Calculations on rhombohedral PbZrN2 (R-3m) with vdW-DF3-opt2 yield a frequency of the lowest Γ-point optical mode (negative values denote imaginary frequencies) of -72.65 cm^-1.

Calculations on monoclinic XeC2O4F2 (C2/m) with r2SCAN+D3(BJ) yield a frequency of the lowest Γ-point optical mode (negative values denote imaginary frequencies) of 59.52 cm^-1.

Calculations on triclinic C3H6Cl6Si3 (P-1) (under 2 GPa) with r2SCAN+D3(BJ) yield a frequency of the lowest Γ-point optical mode (negative values denote imaginary frequencies) of 56.47 cm^-1.

Calculations on Mg2Al2O5 (P63/mmc) with PBEsol yield a frequency of the lowest Γ-point optical mode (negative values denote imaginary frequencies) of 48.26 cm^-1, a relative permittivity ε_r (electronic contribution, averaged over directions) of 3.201, a R at 589 nm of 8.654 %, an index of refraction at 589 nm of 1.834, a 589 nm extinction coefficient of 0.000 and an index of refraction at 193 nm of 2.057.

With MACE-MPA-0 (machine-learned potential), we obtain for InAl5N5Sb (Cm) a frequency of the lowest Γ-point optical mode (negative values denote imaginary frequencies) of 70.22 cm^-1.

With MACE-MPA-0 (machine-learned potential), we obtain for trigonal Ti3Ru4Pt2Al3 (P-3m1) a frequency of the lowest Γ-point optical mode (negative values denote imaginary frequencies) of 61.25 cm^-1.

With GAM, we obtain for trigonal Sr5PbS6 (P-31m) a frequency of the lowest Γ-point optical mode (negative values denote imaginary frequencies) of 34.24 cm^-1.

With LDA, we obtain for cubic AgAuSn (F-43m) a frequency of the lowest Γ-point optical mode (negative values denote imaginary frequencies) of 124.3 cm^-1.

With rVV10, we obtain for tetragonal RhNi3Al4 (P4/mmm) a frequency of the lowest Γ-point optical mode (negative values denote imaginary frequencies) of 123.6 cm^-1.

With SevenNet-0 (machine-learned potential), we obtain for orthorhombic Mn5Co (Amm2) a frequency of the lowest Γ-point optical mode (negative values denote imaginary frequencies) of 38.33 cm^-1.

Calculations on hexagonal plutonium antimonide (P6_3/mmc) with MACE-MPA-0 (machine-learned potential) yield a frequency of the lowest Γ-point optical mode (negative values denote imaginary frequencies) of 68.00 cm^-1.

With PET-OMat-S (machine-learned potential), we obtain for cubic NbCo2Pt (Fm-3m) a frequency of the lowest Γ-point optical mode (negative values denote imaginary frequencies) of 127.3 cm^-1.

Calculations on hexagonal YbAu2 (P6/mmm) with PET-OMat-S (machine-learned potential) yield a frequency of the lowest Γ-point optical mode (negative values denote imaginary frequencies) of 48.47 cm^-1.

With PET-OMat-S (machine-learned potential), we obtain for trigonal Co5Cu4Ge2Sb (P3m1) a frequency of the lowest Γ-point optical mode (negative values denote imaginary frequencies) of 47.18 cm^-1.

Calculations on monoclinic ScGaInBN4 (Pm) with PET-OMat-S (machine-learned potential) yield a frequency of the lowest Γ-point optical mode (negative values denote imaginary frequencies) of -473.7 cm^-1.

Calculations on rhombohedral Fe3Zn (R-3m) with PET-OMat-S (machine-learned potential) yield a frequency of the lowest Γ-point optical mode (negative values denote imaginary frequencies) of 100.5 cm^-1.